According to DFT (r2SCAN), Sr2ZnI6 (P-1) has a formation energy of -1.49 eV/atom.
At the r²SCAN+U level, Cu9Ta10F60 (I4/m, no. 87) shows a volume of 24.5 Å³/atom.
In experiments on Ga2GeO5 (Pnnm), the density is 4.98 g/cm³. At the r²SCAN+U level, Ga2GeO5 (P-1, no. 2) shows a density of 5.74 g/cm³.
At the r²SCAN+U level, KMnFe4O8 (P21/c) shows a net magnetic moment of 0.00 μB/atom.
According to r²SCAN+U, Cu2SeO6 (P-1, no. 2) has a largest atomic moment of 0.72 μB, a magnetisation of 0.00 T and a lead of parallel spins over the best other order of -9 meV per magnetic atom.
At the DFT (r2SCAN) level, CaYFe4Si4 (P4/mmm) shows a bulk modulus of 112 GPa.
At the r²SCAN+rVV10 level, Li4BaTe3 (P4/mmm, no. 123) shows a volume of 26.1 Å³/atom.
At the r²SCAN+rVV10 level, CuGaGeP3 (P-1, no. 2) shows a formation energy of -0.23 eV/atom.
At the DFT (r2SCAN) level, Ag2ZnRuO4 (C2/m, no. 12) shows a volume of 11.8 Å³/atom.
At the r²SCAN+rVV10 level, BiGeS4 (P1, no. 1) (spin-unpolarized) shows a density of 4.42 g/cm³ and a cohesive energy of 3.40 eV/atom.
According to r²SCAN+rVV10, ZrV2S5 (P-1) has a volume of 18.9 Å³/atom.
At the DFT (r2SCAN) level, VWSi2 (I4mm, no. 107) shows a density of 7.84 g/cm³, an energy above competing phases of 346 meV/atom, a cohesive energy of 5.58 eV/atom and a states at Fermi level of 0.63 per eV per atom.
At the DFT (r2SCAN) level, CaMo4Au2 (P4mm, no. 99) shows a formation energy of -0.10 eV/atom.
At the DFT (r2SCAN) level, PdSnGe (P4/nmm, no. 129) shows a theoretical band gap of 0.00 eV.
According to hybrid DFT (HSE06), GeWO4 (C2/m, no. 12) has a net magnetic moment of 0.00 μB/atom.
According to DFT (r2SCAN), FeCuC (C2/m, no. 12) (remark: the magnetic order is undecided) has a largest atomic moment of 2.83 μB, a magnetisation of 0.94 T, a size of the spin polarisation at Fermi level of 37 % and a lead of parallel spins over the best other order of 0.0 meV per magnetic atom.
At the DFT (r2SCAN) level, TaCo3Ru4 (P-6m2, no. 187) shows a formation energy of 0.04 eV/atom.
At the r²SCAN+rVV10 level, NbSe (niobium monoselenide) (P2_1/m, no. 11) shows a net magnetic moment of 0.00 μB/atom.
According to DFT (r2SCAN), Ti2Ta5Mn (Pn-3m) has a shear modulus of 60 GPa and a Young's modulus of 161 GPa.
According to DFT (r2SCAN), the (331) surface of FeIr2Be (Fm-3m) has a surface energy of 2.95 J/m2.
According to PBEsol+DMFT at 600 K, CoNb8N9 (P-6m2, no. 187) (double counting: following, bands: pbesol, kelvin: 600) has a magnetic ions' share of the states at the poorer edge of the gap by DMFT, taken as 0 if there is no gap or a wide band sets it of 0.00 %.
At the DFT (r2SCAN) level, La2ScO4 (I4/mmm, no. 139) (spin-unpolarized) shows a volume of 14.7 Å³/atom.
According to r²SCAN+U, Cu3Mg2AlO8 (P4_332, no. 212) has a volume of 10.0 Å³/atom.
At the DFT (r2SCAN) level, Zr2AuIn2 (I4/mmm, no. 139) shows a density of 9.38 g/cm³, an energy above competing phases of 218 meV/atom, a cohesive energy of 4.25 eV/atom and a states at Fermi level of 0.82 per eV per atom.